{"compound": "La2AgAuIn4", "space_group": "Amm2, orthorhombic", "method": "SG4", "density of states within about 0.2 eV of the Fermi level [states/eV per atom]": 0.449}
{"compound": "C4H5NO4S", "space_group": "P-1, triclinic", "system": "+4.5% (001) biaxial strain", "method": "HSE06+D3", "computed smallest direct gap [eV]": 5.062}